DFT results

Ta₂Co intermetallic in I4/mcm, #140, -2% biaxial strain in the (001) plane by PBE -> density of electronic states g(E) within roughly 0.2 eV on either side of the Fermi level 0.852 states/eV per atom, strain energy 17.25 meV/atom, average in-plane stress (σ_xx + σ_yy)/2 (tensile > 0) -8.956 GPa
titanium vanadium molybdenum nitride (TiVMoN₃) in P3m1, #156, at 6 GPa by PBE -> density of electronic states g(E) within roughly 0.2 eV on either side of the Fermi level 0.492 states/eV per atom
strontium niobium titanium oxide (Sr₂NbTiO₆) in P4/mmm, #123, +0.75% shear strain between [110] and [001] by AM05 -> density of electronic states g(E) within roughly 0.2 eV on either side of the Fermi level 0.199 states/eV per atom
orthorhombic NiSi in Pnma, #62, +1% biaxial strain in the (001) plane by r2SCAN -> density of electronic states g(E) within roughly 0.2 eV on either side of the Fermi level 0.236 states/eV per atom, strain energy 2.595 meV/atom, average in-plane stress (σ_xx + σ_yy)/2 (tensile > 0) 3.377 GPa
tungsten nitride (WN) in P-62m, #189 by PBE -> density of electronic states g(E) within roughly 0.2 eV on either side of the Fermi level 0.812 states/eV per atom
molybdenum cobalt sulfide (Mo₂CoS₄) in C2/m, #12, +1.5% biaxial strain in the (001) plane by revPBE -> density of electronic states g(E) within roughly 0.2 eV on either side of the Fermi level 0.529 states/eV per atom
α′-CoFe, -1% uniaxial strain along [110] by PBEsol -> density of electronic states g(E) within roughly 0.2 eV on either side of the Fermi level 0.735 states/eV per atom, Fermi-surface average of v_F 3.397 10⁵ m/s, spin polarisation near the Fermi level -61.46 %, largest local magnetic moment (spin contribution) 2.703 Bohr magnetons, strain energy 1.130 meV/atom, axial stress under uniaxial loading (tensile positive) -2.584 GPa; vs lab value: unstrained CoFe (CuZn type, Pm-3m): ordered moment 3 μB (for Fe, ordered state)
alpha-MnS, at 3 GPa by r2SCAN+rVV10 (remark: not the ground state) -> density of electronic states g(E) within roughly 0.2 eV on either side of the Fermi level 0.229 states/eV per atom, Fermi-surface average of v_F 4.150 10⁵ m/s, spin polarisation near the Fermi level 35.89 %, largest local magnetic moment (spin contribution) 4.443 Bohr magnetons; vs lab value: MnS (α, Fm-3m) at ambient pressure: ordered moment 5 μB (for Mn, 4.2 K)
WTiSSe₃ in P3m1, #156, +2% biaxial strain in the (0001) plane by LDA -> density of electronic states g(E) within roughly 0.2 eV on either side of the Fermi level 0.224 states/eV per atom, strain energy 10.32 meV/atom, average in-plane stress (σ_xx + σ_yy)/2 (tensile > 0) 4.132 GPa
zirconium niobium nitride (ZrNbN₂) in P4/mmm, #123, +3.6% biaxial strain in the (001) plane, other dimensions held by r2SCAN -> density of electronic states g(E) within roughly 0.2 eV on either side of the Fermi level 0.491 states/eV per atom, strain energy 58.05 meV/atom, average in-plane stress (σ_xx + σ_yy)/2 (tensile > 0) 20.61 GPa
PtInSn intermetallic in F-43m, #216, +1.2% uniaxial strain along [001] by PBEsol -> density of electronic states g(E) within roughly 0.2 eV on either side of the Fermi level 0.316 states/eV per atom, Fermi-surface average of v_F 10.45 10⁵ m/s, strain energy 0.921 meV/atom, axial stress under uniaxial loading (tensile positive) 1.128 GPa
zirconium nitride (ZrN) in P6₃/mmc, #194, -1.5% biaxial strain in the (11-20) plane, other dimensions held by SCAN -> density of electronic states g(E) within roughly 0.2 eV on either side of the Fermi level 0.246 states/eV per atom, strain energy 11.44 meV/atom, average in-plane stress (σ_xx + σ_yy)/2 (tensile > 0) -10.38 GPa
NiCu₂AuSn₂ intermetallic in I4mm, #107 by PBEsol -> density of electronic states g(E) within roughly 0.2 eV on either side of the Fermi level 0.342 states/eV per atom, direction-averaged ω_p 6.311 eV, basal-plane Drude plasma energy ħω_p 7.032 eV, Drude ħω_p (c-axis component) 4.535 eV, bulk resistivity × MFP, directional mean 10.57 10⁻¹⁶ Ω m², basal-plane ρλ 8.746 10⁻¹⁶ Ω m²
gold copper oxide (AuCuO₂) in R-3m, #166 by LAK -> density of electronic states g(E) within roughly 0.2 eV on either side of the Fermi level 0.457 states/eV per atom, Fermi-surface average of v_F 3.432 10⁵ m/s
VGeSi in Fdd2 by PBEsol -> density of electronic states g(E) within roughly 0.2 eV on either side of the Fermi level 0.609 states/eV per atom
Mn₂PtNi₅ intermetallic in Cmmm, #65 by PBEsol -> density of electronic states g(E) within roughly 0.2 eV on either side of the Fermi level 1.050 states/eV per atom, spin polarisation near the Fermi level 11.25 %, largest local magnetic moment (spin contribution) 3.164 Bohr magnetons